First-principles data

tetragonal MgPt₆Ge [P4/mmm]; r2SCAN; ωp: 4.33 eV; rms Fermi velocity ⟨v_F²⟩^(1/2): 4.08 ×10⁵ m/s; bulk resistivity × electron mean free path: 11.3 ×10⁻¹⁶ Ω m²; minimum unscreened plasma frequency: 4.30 eV; maximum Drude plasma frequency: 4.40 eV; product of resistivity and electron mean free path along the most favourable axis: 10.9 ×10⁻¹⁶ Ω m²
hexagonal Hf₂Al [P6₃/mmc]; r2SCAN; ωp: 3.86 eV; rms Fermi velocity ⟨v_F²⟩^(1/2): 3.90 ×10⁵ m/s; bulk resistivity × electron mean free path: 13.2 ×10⁻¹⁶ Ω m²; minimum unscreened plasma frequency: 3.57 eV; maximum Drude plasma frequency: 4.39 eV; product of resistivity and electron mean free path along the most favourable axis: 11.0 ×10⁻¹⁶ Ω m²
monoclinic Sr₃Au₂Sn₇ [P2/m]; r2SCAN; ωp: 3.40 eV; rms Fermi velocity ⟨v_F²⟩^(1/2): 6.10 ×10⁵ m/s; bulk resistivity × electron mean free path: 28.4 ×10⁻¹⁶ Ω m²; minimum unscreened plasma frequency: 2.12 eV; maximum Drude plasma frequency: 3.94 eV; product of resistivity and electron mean free path along the most favourable axis: 21.9 ×10⁻¹⁶ Ω m²
Hf5RhSb2 [I4/mcm]; r2SCAN; ωp: 2.35 eV; rms Fermi velocity ⟨v_F²⟩^(1/2): 2.20 ×10⁵ m/s; bulk resistivity × electron mean free path: 21.7 ×10⁻¹⁶ Ω m²; minimum unscreened plasma frequency: 2.24 eV; maximum Drude plasma frequency: 2.57 eV; product of resistivity and electron mean free path along the most favourable axis: 19.3 ×10⁻¹⁶ Ω m²
Cu2Ag3Au8 [P2/m]; r2SCAN; ωp: 6.55 eV; rms Fermi velocity ⟨v_F²⟩^(1/2): 10.5 ×10⁵ m/s; bulk resistivity × electron mean free path: 12.7 ×10⁻¹⁶ Ω m²; minimum unscreened plasma frequency: 5.94 eV; maximum Drude plasma frequency: 7.09 eV; product of resistivity and electron mean free path along the most favourable axis: 11.3 ×10⁻¹⁶ Ω m²
tetragonal VMn₃Pd₁₂ [P4/mmm]; r2SCAN; ωp: 4.02 eV; rms Fermi velocity ⟨v_F²⟩^(1/2): 3.36 ×10⁵ m/s; bulk resistivity × electron mean free path: 12.5 ×10⁻¹⁶ Ω m²; minimum unscreened plasma frequency: 3.26 eV; maximum Drude plasma frequency: 4.35 eV; product of resistivity and electron mean free path along the most favourable axis: 10.5 ×10⁻¹⁶ Ω m²
cubic ScHfPd₂ [Fm3̄m]; r2SCAN; ωp: 6.10 eV; rms Fermi velocity ⟨v_F²⟩^(1/2): 5.63 ×10⁵ m/s; bulk resistivity × electron mean free path: 7.86 ×10⁻¹⁶ Ω m²
tetragonal TaCrRh₆ [P4/mmm]; r2SCAN; ωp: 4.39 eV; rms Fermi velocity ⟨v_F²⟩^(1/2): 3.69 ×10⁵ m/s; bulk resistivity × electron mean free path: 10.3 ×10⁻¹⁶ Ω m²; minimum unscreened plasma frequency: 4.11 eV; maximum Drude plasma frequency: 4.89 eV; product of resistivity and electron mean free path along the most favourable axis: 8.19 ×10⁻¹⁶ Ω m²
trigonal IrCuSn₂ [P3̄m1]; r2SCAN; ωp: 6.60 eV; rms Fermi velocity ⟨v_F²⟩^(1/2): 8.72 ×10⁵ m/s; bulk resistivity × electron mean free path: 10.1 ×10⁻¹⁶ Ω m²; minimum unscreened plasma frequency: 4.78 eV; maximum Drude plasma frequency: 7.34 eV; product of resistivity and electron mean free path along the most favourable axis: 8.15 ×10⁻¹⁶ Ω m²
orthorhombic Ca₂Pt₃Ge₅ [Ibam]; r2SCAN; ωp: 3.34 eV; rms Fermi velocity ⟨v_F²⟩^(1/2): 5.16 ×10⁵ m/s; bulk resistivity × electron mean free path: 24.3 ×10⁻¹⁶ Ω m²; minimum unscreened plasma frequency: 3.24 eV; maximum Drude plasma frequency: 3.44 eV; product of resistivity and electron mean free path along the most favourable axis: 23.9 ×10⁻¹⁶ Ω m²
orthorhombic Sr₂SiN₂ [Cmce]; r2SCAN; ωp: 1.04 eV; rms Fermi velocity ⟨v_F²⟩^(1/2): 3.95 ×10⁵ m/s; bulk resistivity × electron mean free path: 199 ×10⁻¹⁶ Ω m²; minimum unscreened plasma frequency: 0.25 eV; maximum Drude plasma frequency: 1.65 eV; product of resistivity and electron mean free path along the most favourable axis: 84.1 ×10⁻¹⁶ Ω m²
TbNiGa2 [Cmcm]; r2SCAN; ωp: 4.00 eV; rms Fermi velocity ⟨v_F²⟩^(1/2): 5.42 ×10⁵ m/s; bulk resistivity × electron mean free path: 17.6 ×10⁻¹⁶ Ω m²; minimum unscreened plasma frequency: 3.15 eV; maximum Drude plasma frequency: 4.88 eV; product of resistivity and electron mean free path along the most favourable axis: 11.7 ×10⁻¹⁶ Ω m²